GGA-PBEsol run on Au2O3 [Fdd2], (010) surface, 12.8 Å film finished: calculated smallest direct gap = 0.276 eV
HSE run on InAlAsSb [P3m1], (11-20) surface, 10.8 Å film finished: calculated smallest direct gap = 1.571 eV